DFT results

1. orthorhombic RbNd2CuS4 (Cmcm): r²SCAN+rVV10 smallest splitting between the lowest and next conduction bands near the conduction band minimum 0.00 eV, effective electron mass mn* in the direction of lowest mass 0.31 m₀, heaviest principal electron mass 2.12 m₀, absolute CBM offset between spin channels 0.00 eV, energy separation to the next conduction band at the CBM 0.19 eV, minimum energy spacing between the highest and second-highest valence bands near the band edge 0.00 eV
2. RaGaAlSe4 (P4/nbm): r²SCAN+rVV10 smallest splitting between the lowest and next conduction bands near the conduction band minimum 1.64 eV, effective electron mass mn* in the direction of lowest mass 0.25 m₀, heaviest principal electron mass 0.43 m₀, absolute CBM offset between spin channels 0.00 eV, energy separation to the next conduction band at the CBM 1.85 eV, minimum energy spacing between the highest and second-highest valence bands near the band edge 0.00 eV
3. hexagonal BN (P6_3/mmc): r²SCAN+rVV10 smallest splitting between the lowest and next conduction bands near the conduction band minimum 1.89 eV, effective electron mass mn* in the direction of lowest mass 0.42 m₀, heaviest principal electron mass 0.81 m₀, absolute CBM offset between spin channels 0.00 eV, energy separation to the next conduction band at the CBM 2.15 eV, minimum energy spacing between the highest and second-highest valence bands near the band edge 0.63 eV
4. tetragonal SrGaAlSe4 (P4/nbm): r²SCAN+rVV10 smallest splitting between the lowest and next conduction bands near the conduction band minimum 1.78 eV, effective electron mass mn* in the direction of lowest mass 0.21 m₀, heaviest principal electron mass 0.47 m₀, absolute CBM offset between spin channels 0.00 eV, energy separation to the next conduction band at the CBM 1.96 eV, minimum energy spacing between the highest and second-highest valence bands near the band edge 0.00 eV